Computed values

otherwise H-passivated Si(001)-(2×1) surface, band of the Ge-N stretch of NH2 bonded to Ge (mixed with the wag of NH2 bonded to Ge; the higher in wavenumber of 2 such; one mode per cell) at the reacting site after the step NH3(g) → NH2* + H* (at the two atoms of one dimer (bare Ge and bare Ge)), 2.4 nm² surface cell by r2SCAN+rVV10 (remark: the product may have lower forms) -> average interatomic distance in the bonds that stretch 1.862 Å, Cartesian interatomic force constant along the bond 16.0 eV/Å², portion of the band attributable to the stated motion 48 %
α-cristobalite SiO2(101) with 2.4 OSiMe3 and 2.4 OH per nm², band of the symmetric C-H stretch of CH3 bonded to Si (12 modes per cell), 1.6 nm² cell by r2SCAN+rVV10 (remark: one of several forms of this termination) -> average interatomic distance in the bonds that stretch 1.094 Å, Cartesian interatomic force constant along the bond 30.1 eV/Å²
β-Si3N4(0001) with 6.0 OH and 6.0 NH per nm², band of the O-H stretch of hydrogen-bonded OH bonded to Si (9 modes per cell), 1.5 nm² cell by r2SCAN+rVV10 -> average interatomic distance in the bonds that stretch 0.971 Å, Cartesian interatomic force constant along the bond 44.1 eV/Å², length of the H···N hydrogen bond 2.00 Å